First-principles data

| Compound | Space group | Case | Theory | Remark | Result | measured |
|---|---|---|---|---|---|---|
| Ta2Nb | I4/mmm | - | BEEF-vdW | - | elastic constant C13 154.5 GPa; elastic constant C33 259.7 GPa; elastic constant C44 59.59 GPa; Drude plasma energy (mean over directions) 7.995 eV; Drude plasma energy (in the basal plane) 8.283 eV; Drude plasma energy (along c) 7.386 eV | - |
| Ga$_2$Te$_3$ | Cc | - | DFT (LDA) | - | volume 30 Å³/atom | - |
| Ti$_3$IrCo$_2$ | P4/mmm | - | DFT (r2SCAN) | doubtful | volume 14 Å³/atom | - |
| GdPdZn$_2$Al | Imm2 | - | DFT-PBEsol | - | lowest optical phonon at the zone centre (negative if imaginary) 87.69 cm⁻¹ | - |
| TiNiGe | Pnma | +1% uniaxial strain along [010] | MACE-MPA-0 (machine-learned potential) | - | energy relative to the unstrained cell 0.596 meV/atom; uniaxial stress, positive in tension 1.345 GPa | - |
| SnBi$_4$Se$_7$ | P$\bar{3}$m1 | - | LDA (VWN) | doubtful: the gap is so narrow that the bands may be inverted | hole mass (harmonic mean over directions) 0.235 m_e | - |
| CdHg$_3$Se$_4$ | I$\bar{4}$2m | - | SOGGA | - | volume 28 Å³/atom | - |
| Sr2MnO4 | I4/mmm | +2.4% biaxial strain in the (100) plane | DFT (r2SCAN) | not the ground state | lattice constant c 12.76 Å; density 5.254 g/cm³; mean distance to the nearest neighbour 2.115 Å; shortest distance from Sr to its first shell of neighbours 2.606 Å; longest distance from Sr to its first shell of neighbours 2.704 Å; strain normal to the (100) plane -1.151 % | unstrained Sr2MnO4 (K2MgF4 type, I4/mmm): a = 3.79, c = 12.43 Å |